Within r²SCAN+rVV10, a Si atom (in SiH3; bonded to 3 H, and to 3 Ni of the surface) of the adsorbed product of the step SiH4 → SiH3* + H* on bare Ni(111) (coverage 1.20 per nm²) (remark: the product may have lower forms) is found to have a shortest Si–H bond length of 1.48 angstrom, a d_max(Si–H) of 1.71 angstrom, a distance from Si to the nearest surface Ni atom of 2.18 angstrom, a d_max(Si–Ni) to the surface of 2.21 angstrom and a height above the topmost non-hydrogen atom of the adsorbate-free surface of 1.7 angstrom.